First-principles data

When InAl₂N₃ (indium aluminum nitride) (Immm) is calculated with DFT (PBEsol) (remark: doubtful), the lowest ω_opt(Γ) (< 0 if imaginary) is 92.48 cm-1. When In₂GaSb₃ (indium gallium antimonide) (P3m1) is calculated with DFT (PBEsol), the lowest ω_opt(Γ) (< 0 if imaginary) is 22.84 cm-1. We ran DFT (PBEsol) on RbCdSb (P4/nmm) (+2.4% biaxial strain in the (001) plane) and found that its lowest ω_opt(Γ) (< 0 if imaginary) is 41.22 cm-1. When a 2D form of GeSb₂Se₂Te₂ (uniaxial Δa/a0 = +1.5%, with a the shortest lattice vector) is calculated with rVV10, the lowest ω_opt(Γ) (< 0 if imaginary) is 27.40 cm-1.